ordered Mg$_{0.25}$Hg$_{0.75}$Te in P$\bar{4}$3m, #215 / HSE03 (remark: doubtful: it includes the strain energy of another functional's geometry) / enthalpy of mixing ΔH$_{mix}$ from the F$\bar{4}$3m end members MgTe and HgTe 10.57 meV per atom
ordered Mg$_{0.5}$Hg$_{0.5}$Te in P$\bar{4}$m2, #115 / RPBE / enthalpy of mixing ΔH$_{mix}$ from the F$\bar{4}$3m end members MgTe and HgTe 0.953 meV per atom
Mg3HgTe4 in P-43m / HSE03 (remark: doubtful: it includes the strain energy of another functional's geometry) / enthalpy of mixing ΔH$_{mix}$ from the F$\bar{4}$3m end members MgTe and HgTe 6.056 meV per atom